Simulation summary

cubic Li4HF3 [Pm-3m, No. 221], shear strain of +1.5% between the [110] and [001] directions
functional: DD-r²SCANH
theoretical smallest direct gap: 11.49 eV

rhombohedral LaNi2Ge [R-3m, No. 166]
functional: vdW-DF2
remark: doubtful: the average over energy may be far from the value at the Fermi level itself, and can even change the other way
density of states within about 0.2 eV of the Fermi level: 0.734 states/eV per atom

rhombohedral zinc germanium dinitride [R-3m, No. 166]
functional: HLE17
mean electron mass: 0.33 electron masses

tetragonal Ag2CdPbS4 [I-42m, No. 121]
functional: B1WC
theoretical band gap: 0.34 eV

monoclinic HfZr2S3Te3 [Cm, No. 8]
functional: vdW-DF3-opt1
volume: 26.1 Å³ per atom

trigonal ScTlGeBr6 [P312, No. 149], fixed ScTlGeCl6 cell
functional: r²SCAN
mean distance to the nearest neighbour: 2.684 Å
mean distance from the Br site to its 2 nearest neighbours: 2.667 Å

tetragonal AgPt2Ga [I4/mmm, No. 139]
functional: WC
density of states within about 0.2 eV of the Fermi level: 0.262 states/eV per atom
mean Fermi velocity: 9.639 10⁵ m/s
Drude plasma energy (mean over directions): 6.827 eV
Drude plasma energy (in the basal plane): 6.057 eV
Drude plasma energy (along c): 8.153 eV
resistivity times mean free path, ρλ (mean over directions): 11.08 10⁻¹⁶ Ω m²

hexagonal Zr2ZnC [P6_3/mmc, No. 194]
functional: mBEEF
theoretical band gap: 0.00 eV

La2Si2O7 [C2/m], on the lattice of La2Ti2O7
functional: r²SCAN
theoretical smallest direct gap: 4.758 eV

cubic Li3Te [Pm-3m, No. 221], fixed Ag3Te cell
functional: optB86b-vdW
remark: doubtful
mean Fermi velocity: 7.102 10⁵ m/s

ZnYPd2 [P4/mmm]
functional: HSEsol
remark: without LO-TO splitting
top optical phonon: 223 cm⁻¹

orthorhombic ordered Ga0.5Al1.5NAs [Cmm2, No. 35]
functional: MN15-L
density of states within about 0.2 eV of the Fermi level: 0.122 states/eV per atom